Simulation summary

When Ruddlesden–Popper Ti2Sr3O7 (I4/mmm, No. 139) is calculated with G₀W₀@r2SCAN (remark: or more), the electron mass by G0W0, in the heaviest direction is 50 mₑ. We ran G₀W₀@r2SCAN on orthorhombic InScTe3 (Cmc21, No. 36) (start: r²SCAN, carriers: electrons) (remark: or more) and found that its electron mass by G0W0, in the heaviest direction is 50 mₑ.